DFT results

## Cu4Si4Tm3(0 1 7) surface (Immm)
r²SCAN results
remark: on (017), nearest to Cu
energy of dissociatively adsorbed NH3 with adjacent fragments, using the r²SCAN functional: -2.32 eV